DFT results

SnGeTeSe in R3m / HSE06, on the structure from r2SCAN+rVV10 / electronic permittivity in HSE06: 25.81
Ti2Sn3O10 in No. 29 / HSE06, on the structure from r2SCAN / electronic permittivity in HSE06: 4.52
Nb2VO4 in No. 58 / HSE06, on the structure from r2SCAN+U / electronic permittivity in HSE06: 9.41
ordered Sr0.5Ca0.5O2 in No. 12 / HSE06, on the structure from r2SCAN / electronic permittivity in HSE06: 3.02
RhPS in P213 / HSE06, on the structure from r2SCAN+rVV10 / electronic permittivity in HSE06: 13.77
Ti(SeO3)2 in P21/c / HSE06, on the structure from r2SCAN+rVV10 / electronic permittivity in HSE06: 4.00
La3Ti2Ge4N11 in Pc / HSE06, on the structure from r2SCAN / electronic permittivity in HSE06: 5.64
MnTi2O5 in No. 63 / HSE06, on the structure from r2SCAN+U / electronic permittivity in HSE06: 4.81
MnPtO4 in No. 13 / HSE06, on the structure from r2SCAN+U / electronic permittivity in HSE06: 8.55
CaO2 in No. 15 / HSE06, on the structure from r2SCAN / electronic permittivity in HSE06: 3.03
HfSnO3 in No. 160 / HSE06, on the structure from r2SCAN / electronic permittivity in HSE06: 4.94
Cd2TiSnO6 in P21/c / HSE06, on the structure from HSEsol / electronic permittivity in HSE06: 4.80
TiO(SeO3) in No. 7 / HSE06, on the structure from r2SCAN+rVV10 / electronic permittivity in HSE06: 4.29
SiO(O2) in No. 15 / HSE06, on the structure from r2SCAN / electronic permittivity in HSE06: 2.06
Gd2ZrO5 in Cmcm / HSE06, on the structure from r2SCAN / electronic permittivity in HSE06: 3.54
RbAsP2O7 in No. 5 / HSE06, on the structure from r2SCAN / electronic permittivity in HSE06: 2.46